1. Hf0.5Zr0.5O2 in the antipolar Pbca structure with a cation-site Ge doping level of 6.25%, clamped to the polar phase's (111) plane at -2% biaxial strain, in its own lowest orientation, one quasi-random Hf15Zr15Ge2O64 cell: r²SCAN+rVV10 effective coordination number of O 3.3, average bond distance of O to its bonded neighbors 2.111 Å
2. gas-phase reaction ZrCl(OH)3 → Zr(OH)3 + Cl: r²SCAN-D4//PBE0-D3(BJ) (remark: not checked against measurements) DH_298 (bond dissociation enthalpy) 498.6 kJ/mol
3. cubic GaP, hafnium replacing gallium (Hf(Ga)), charge +1, no free-carrier scattering, 1e20 defects/cm³: r²SCAN + T-matrix and Boltzmann transport (remark: this method missed its lab check on dopants that give free carriers; the defect's scattering is probably a little low) lattice thermal conductivity κL at 200 K 43.9 W m⁻¹ K⁻¹, lattice thermal conductivity κL at 400 K 24.7 W m⁻¹ K⁻¹, lattice thermal conductivity κL at 600 K 17.8 W m⁻¹ K⁻¹
4. wurtzite AlN (P63mc), Ce on Al's site, charge +1, no free-carrier scattering, 1e20 defects/cm³, averaged over directions: r²SCAN + T-matrix and Boltzmann transport (remark: this method missed its lab check on dopants that give free carriers; the defect's scattering is probably a little low) lattice thermal conductivity at room temperature with defect scattering from force-constant changes only 138 W m⁻¹ K⁻¹
5. Si(100)-(2×1) passivated with one Br per dimer atom (two per dimer), etch step (*Si)2(*SiBr)SiBr + Br2(g) → (*Si)(*SiBr)SiBr2 + *SiBr (Br2 breaking the Si-Si back bond), 1.18 nm² cell: rev-vdW-DF2//r²SCAN+rVV10 (remark: r2SCAN+rVV10 missed its lab check on barriers; a lower path may exist) activation energy Ea, referenced to the adsorbed state 1.83 eV, transition-state energy relative to the separated reactants 1.63 eV, Eb,rev 1.61 eV, max_(i<j) (Ej − Ei) along the reaction path 1.83 eV
6. the reaction NO* → N* + O* on Ru/Si-terminated CsCl-type RuSi(110): harmonic transition-state theory on r²SCAN+rVV10//rev-vdW-DF2 (remark: the same calculation in rev-vdW-DF2 missed its lab check on barriers) log10 kf(200 °C) in s⁻¹ 7.1, log10 kf(300 °C) in s⁻¹ 7.9, log10 kf(400 °C) in s⁻¹ 8.5, log10 of the reverse rate constant in s⁻¹ at 300 °C, per site at unit coverages -8.7
7. one Ni atom on free-standing monolayer 1T-PtS2 with one S vacancy in the upper face: r²SCAN+rVV10 (remark: this method missed its lab check) adsorption energy at the most stable site, relative to the isolated atom (positive = bound) 4.56 eV, energy at the penetration transition state, referenced to the free atom -2.24 eV, adsorption energy at the most stable site relative to bulk Ni, negative if more stable than the bulk 0.28 eV, formation energy of the pass-through transition state, referenced to bulk Ni 2.61 eV, energy of the most strongly bound site measured from the adatom state on the pristine sheet -1.64 eV, transition-state energy for passing through the sheet, relative to an adatom on the pristine sheet 0.68 eV
8. gaseous ZrCpCl2⁻, triplet, anion of: dichloro(cyclopentadienyl)zirconium: ωB97X-D3(BJ) (remark: a ground state's spin is unsure) shortest center-to-ligand Zr-C distance 2.413 Å, maximum centre-to-ligand Zr–C distance 2.499 Å, shortest center-to-ligand Zr-Cl distance 2.484 Å, maximum centre-to-ligand Zr–Cl distance 2.496 Å, bond angle ∠(Cl–Zr–Cl) 108 degrees, ∠(Cl–Zr–Cp)_min 122 degrees
9. amorphous InGaZnO4 of low density (5.53 g/cm³), O atom (bonded to 2 In and 2 Zn; 3.42 Å from the defect) at an O vacancy holding one H (charge -1; as H on metal; the missing O was bonded to 2 In and 1 Ga; nearest metals In at 1.9 Å, Ga at 1.9 Å, In at 2.1 Å, Zn at 3.9 Å and Zn at 3.9 Å): r²SCAN (remark: such values missed their lab check; a learned potential made the glass; metals trap two of the electrons, and in HSE06 such forms are almost never as stable as charge +1) ¹⁷O QCC (C_Q) 2.77 MHz, EFG asymmetry parameter η 0.62
10. the reaction Mo(N(CH3)2)4(g) + 8 HCOOH(g) → Mo(s) + 16 CO(g) + 20 H2(g) + 2 N2(g): RPBE//rev-vdW-DF2 (remark: this method missed its lab check, putting depositions too far uphill) ZPE-uncorrected reaction energy (electronic energies only) 18.69 eV, thermodynamic driving force as ΔG of reaction at 200 °C, each gas at 1 bar -4.89 eV, thermodynamic driving force as ΔG of reaction at 300 °C, each gas at 1 bar -8.78 eV, thermodynamic driving force as ΔG of reaction at 400 °C, each gas at 1 bar -12.70 eV
11. gaseous GaH2(OtBu)⁺, doublet, cation of: (tert-butoxo)dihydridogallium: ωB97X-D3(BJ) Hirshfeld partial charge on gallium 0.63 e, stockholder (Hirshfeld) charge on each H atom attached solely to the central Ga -0.05 e, OtBu Hirshfeld charge 0.48 e, Hirshfeld spin on Ga 0.01, Hirshfeld spin population of each monatomic H ligand on the central Ga 0.01, net spin population on the t-butoxy moiety from Hirshfeld partitioning 0.96
12. aqueous ligand exchange [Co(H2O)6]²⁺ + Cl⁻ → [CoCl(H2O)5]⁺ + H2O: ωB97M-V/C-PCM//B3LYP-D4 with no outer waters (remark: the same calculation in ωB97M-V/SMD missed its lab check) common logarithm of the equilibrium binding constant at 25 °C 6.4
13. gaseous TeOCl2, name: dichlorooxotellurium: binary-encounter-Bethe (BEB) theory on Hartree-Fock orbitals with an ωB97M-V threshold (remark: not checked against measurements) ionization rate constant Kiz for Maxwellian electrons at Te = 2 eV 1.6e-16 m³/s, ionization rate constant Kiz for Maxwellian electrons at Te = 3 eV 1.6e-15 m³/s, ionization rate constant Kiz for Maxwellian electrons at Te = 5 eV 1.2e-14 m³/s, ionization rate constant Kiz for Maxwellian electrons at Te = 10 eV 7.2e-14 m³/s
14. H interstitial near the amorphous HfO2/amorphous InGaZnO4 interface, 5.8 Å into the amorphous InGaZnO4 from interface 2, bonded to 1 O at charge +1, bonded to 1 O at charge -1: HSE (remark: one site in one model; one charge is only metastable; the glass itself may hold the carrier; the H stays a proton, with its electrons on the stack's own atoms; this method missed its lab check; includes rebonding) 1D configuration coordinate offset ΔQ, charge states +1/-1 15.4 amu^½ Å
15. clean (0001) facet of α-phase Al2O3, ordered monolayer of the sulfonic acid C18H38O3S (R-SO3H → RSO3* + H*, R = octadecyl, H* on a surface anion), 2.56 molecules per nm², 1 per cell: BEEF-vdW on rev-vdW-DF2 geometries (remark: not checked against measurements) ΔE_rxn per molecule (vs uncoated surface + gas, negative if favourable) -3.89 eV
16. B + P system (two neutral atoms in free space), lowest electronic state found, classical scattering by the repulsive part of the potential, P striking B at rest, by laboratory energy: scalar-relativistic r²SCAN (remark: not checked against measurements) nuclear stopping cross section at 387 eV 262 eV Å², nuclear stopping cross section at 1160 eV 382 eV Å², nuclear stopping cross section at 3865 eV 516 eV Å², nuclear stopping cross section at 11596 eV 541 eV Å²
17. CF2ICF2⁺ formation from gas-phase C2F5I (e⁻ + C2F5I → CF2ICF2⁺ + F + 2e⁻), parent molecule: pentafluoroiodoethane: r²SCAN-D4//ωB97X-D3(BJ) minimum energy thermochemically required for the reaction at 0 K 13.50 eV
18. B(OH)2⁺ + B(OH)2⁻ channel in electron-impact dissociation of gas-phase B2(OH)4, parent molecule: tetrahydroxydiboron: r²SCAN-D4//ωB97X-D3(BJ) (remark: not checked against measurements) minimum energy thermochemically required for the reaction at 0 K 10.66 eV
19. an extra Mg atom in amorphous Ru37Ta37N26, relaxed from the largest voids, mean over sites: r²SCAN (remark: a learned potential made the glass) q_Bader(Mg) at the energy minimum 1.66 e, Bader volume of Mg at rest 4.9 Å3, magnetic moment of Mg at rest 0.0 μ_B, shortest Mg–X distance (X = any atom), relaxed geometry 2.06 Å
20. solution-phase equilibrium C3H3N2⁻ + [Pb(H2O)6]²⁺ ⇌ [Pb(C3H4N2)(OH)(H2O)2]⁺ + 3 H2O (solvent: water), ligand, in any protonation state: imidazole: LC-ωPBE-D3(BJ)/SMD//B3LYP-D4 with no outer waters (remark: the same calculation in ωB97M-V/SMD missed its lab check; the method's mean absolute error on like measurements is 8.8 log units) common logarithm of the equilibrium binding constant at 25 °C 17.2
21. h-BN (P63/mmc), vacancy–hydrogen complex (V(B)–H(i)), at the measured lattice, charge 0, spin 1, about C2v symmetry: DD-PBE0 on HSE06 geometries sum of B atomic spin populations 0.04 electrons, sum of H atomic spin populations 0.09 electrons, sum of N atomic spin populations 1.87 electrons
22. B-Ta2O5, carbon replacing oxygen (C(O)), on the 8f site with 2 Ta neighbours at a mean 1.92 Å: r²SCAN with HSE06 band edges (remark: the host's gap is unsure) (4+/2+) defect level above the top of the valence band 2.95 eV, (4+/2+) defect level below the bottom of the conduction band 1.79 eV, (2+/+) defect level above the top of the valence band 3.23 eV, (2+/+) defect level below the bottom of the conduction band 1.51 eV
23. adlayer of NH3 on the Al-terminated (110) surface of Al3Ta, 1.4 nm² cell: rev-vdW-DF2 work function at an adsorbate density of 5.7 nm⁻² 2.21 eV, Bader net charge per adsorbed species (mean) at 5.7/nm² -0.20 e
24. amorphous Si3N4 with 4.3 NH2 and 4.3 NH per nm², reaction N-H* + HfCp(NMe2)3 → N-Hf(C5H5)(NMe2)2* + HNMe2 (HfCp(NMe2)3 = (cyclopentadienyl)tris(dimethylamido)hafnium) at a full inhibitor layer of butyltrihydroxysilane (bound by Si(nBu)(OH)3 + NH2* → SiC4H11O3* + NH3; 3.4 per nm²), 1.16 nm² cell, gas at 10 Pa: transition-state theory on optB88-vdW//r²SCAN+rVV10 (remark: not checked against measurements; from a constrained structure, not a true saddle; its edge-sharing tetrahedra may be unusually reactive; one patch of a glass that a learned potential made; the final products' energy is unknown; the slab has a lower form; with estimated vibrations) log10 of the net rate per site in s⁻¹ at 150 °C, for this reaction in the absence of competing ones -76.7, log10 of the net rate per site in s⁻¹ at 250 °C, for this reaction in the absence of competing ones -62.9, log10 of the net rate per site in s⁻¹ at 350 °C, for this reaction in the absence of competing ones -53.4
25. otherwise clean Si0.75Ge0.25(001)-2×1 with its in-plane lattice constant fixed to that of Si (strain −1.0%), reaction H* + H* → H2(g) (recombinative desorption) at the two atoms of one dimer (Ge-H and Ge-H), 2.36 nm² cell: rev-vdW-DF2//r²SCAN+rVV10 (remark: r2SCAN+rVV10 missed its lab check on barriers; a higher saddle may lie on the way; one random arrangement of the alloy; other bonds change too; the surface rearranged as it relaxed) activation energy Ea 1.76 eV, energy barrier of the reverse surface reaction, from adsorbed products 0.92 eV
26. rock-salt MgO, phosphorus replacing oxygen (P(O)), net spin 0 μB at charge +3 and 1 μB at charge +2: HSE06 + one-dimensional multiphonon theory (remark: it has rearranged away from the named sites; a lower electronic state was found; one charge is never the lowest (negative U); the carrier changes its orbital on the way; one vibration describes it poorly; the repulsion is overstated; depends on where the coupling is taken; such values missed their lab check badly, and real capture can be far faster) hole capture cross-section σp at room temperature via direct multiphonon emission, defect charge q = +2 before capture 1.1e-22 cm², hole capture cross-section σp at 450 K via direct multiphonon emission, defect charge q = +2 before capture 1.3e-21 cm², hole capture coefficient Cp at room temperature by direct multiphonon capture, initial charge state +2 8.6e-16 cm³/s, thermal activation energy of σp near 300 K, hole capture by the defect in charge state +2 0.17 eV
27. transition state of the gas-phase protolysis CoCp2 + CH3OH → Co(CH3O)Cp + CpH, quartet path: ωB97X-D3(BJ) imag. freq. (abs. value) 939 cm⁻¹, sum of Hirshfeld atomic charges Σq over the fragment from reactant 1 0.10 e, sum of atomic spin populations over the first reactant 2.90
28. gas-phase dissociative ionization e⁻ + Fe(CO)3(NMe3) → Fe(CO)2(NMe3) + CO⁺ + 2 e⁻: PBE0-D3(BJ)//ωB97X-D3(BJ) (remark: not checked against measurements) minimum energy thermochemically required for the reaction at 0 K 15.58 eV
29. amorphous 5:1:6 indium-gallium-zinc oxide, In atom (neighbours O at 2.05, 2.12, 2.17, 2.17 and 2.20 Å; nearest metal Zn at 2.96 Å; 2.46 Å from the defect) at an O vacancy (charge +2; the missing O was bonded to 3 In; nearest metals In at 2.3 Å, In at 2.5 Å, In at 3.0 Å, In at 3.2 Å and In at 3.3 Å): LAK ΔSCF on r²SCAN geometries (remark: not checked against measurements; a learned potential made the glass; includes a lasting rearrangement of the glass; without the cell's charged background, about 0.2 eV higher per unit of positive charge) In 3d core-level binding energy shift relative to the In average in the defect-free film 0.31 eV
30. amorphous In-Ga-Zn oxide (In:Ga:Zn = 3:1:2), O atom (bonded to 1 In and 2 Ga; 3.11 Å from the defect) at an O vacancy (charge +2; the missing O was bonded to 1 In, 1 Ga and 2 Zn; nearest metals Zn at 2.3 Å, In at 2.7 Å, Zn at 2.7 Å, Ga at 2.9 Å and Ga at 3.3 Å): r²SCAN (remark: not checked against measurements; a learned potential made the glass; without the cell's charged background, about 0.2 eV higher per unit of positive charge; with the core hole its sign may differ) O 1s BE shift (initial state only) vs. mean O BE of the defect-free film 0.14 eV, O 1s binding energy shift without final-state effects, relative to the same atom in the absence of the defect -0.13 eV
31. the aqueous equilibrium [Y(H2O)8]³⁺ + C2O4²⁻ ⇌ [Y(C2O4)(H2O)7]⁺ + H2O, ligand, in any protonation state: oxalate: PBE0-D3(BJ)/SMD//B3LYP-D4 with 12 explicit outer waters (remark: the same calculation in ωB97M-V/SMD missed its lab check; the method's mean absolute error on like measurements is 2.2 log units) common logarithm of the equilibrium binding constant at 25 °C 7.1
32. clean (110)-oriented GaAs surface, surface Ga atom (bonded to 3 As, and to O of the adsorbate; 0.5 Å below the adsorbate-free surface's top heavy atom; one of 2 alike) beside intact adsorbed MoO2Cl2, coverage 0.74 per nm²: r²SCAN on r²SCAN+rVV10 geometries net Bader charge of the gallium atom in the ground state 0.84 e, Bader atomic charge q(Ga) in the core-hole final state, hole charge counted 0.81 e